DFT results

DFT-r2SCAN predicts that AuGa5Te8 (space group P-42m) has an electron effective mass of 0.12 mₑ.

LDA (VWN) predicts that 1T-HfS<sub>2</sub> (shear strain of +4.5% between the [1-100] and [11-20] directions) has a computed lowest direct bandgap of 1.536 eV.

DFT-PBEsol gives TiGeO<sub>4</sub> (space group I-4m2) ((001) plane strained biaxially by +2.4%) a lattice parameter a of 3.790 Å, a unit cell dimension c of 9.436 Å, a density ρ of 4.520 g cm⁻³, an average nearest-neighbor distance of 1.908 Å, a smallest first-neighbour distance of titanium of 1.956 Å and a d<sub>max</sub> from Ti to its first coordination shell of 1.976 Å.

DFT-PBEsol gives Ta<sub>2</sub>Ru (space group P-3m1) an electronic density of states near the Fermi level (within about 0.2 eV) of 0.410 states/eV per atom, a Drude plasma energy ħω_p averaged over directions of 4.747 eV, an ab-plane unscreened plasma frequency of 4.630 eV, a Drude ħω_p (c-axis component) of 4.973 eV, a directionally averaged resistivity–mean free path product of 13.27 10⁻¹⁶ Ω m² and a bulk resistivity × MFP, basal plane of 13.92 10⁻¹⁶ Ω m².